cobalt rhodium germanide (Co5Rh6Ge) (space group P-3m1), (10-11) surface plane | r2SCAN | γ_surf 2.01 J/m²
P4O6(11-2) slab (space group P2_1/m) | r²SCAN+rVV10 | γ_surf 0.10 J/m²
Hf3Sn2O8 (space group P21/c), (10-1) surface | r2SCAN | γ_surf 1.20 J/m²
magnesium aluminum selenide (MgAl2Se4) (space group I-4), (101) surface plane | r²SCAN+rVV10 (remark: may be polar) | γ_surf 0.68 J/m²
B2SO6 (space group P21/c), (011) surface | r²SCAN+rVV10 | γ_surf 0.32 J/m²
ZrNiSi (space group Pnma), (101) surface, no spin | r2SCAN | γ_surf 2.08 J/m²
scandium titanium nitride (Sc4TiN4) (space group I4/m), (001) surface plane | r2SCAN | γ_surf 1.37 J/m²
intermetallic NdNiIn(10-10) slab (space group P-62m), non-spin-polarized | r2SCAN | γ_surf 1.30 J/m²